First-principles data

## TiTa3Nb4 in P4/mmm
DFT-r2SCAN results
N(EF) with SOC: 1.46 per eV per atom
cohesive energy with SOC: 6.55 eV atom⁻¹

## La6Mg2CoN in I4/m
DFT-r2SCAN results
principal component of the electric field gradient at the magnesium site: 0.33 ×10²¹ V/m²
EFG asymmetry parameter η at the Mg site: 0.00
magnitude of the Mg quadrupole coupling constant: 1.57 MHz
highest Mg NQR frequency: 0.472 MHz
principal component of the electric field gradient at the cobalt site: 5.63 ×10²¹ V/m²
EFG asymmetry parameter η at the Co site: 0.00